DFT results

Calculations on YTaN2 (P6_3/mmc) with r²SCAN yield an enthalpy of formation of -1.6 eV atom⁻¹.
With r2SCAN+rVV10, we obtain for Na2Ca(O2)2 (Immm) an enthalpy of formation of -1.6 eV atom⁻¹.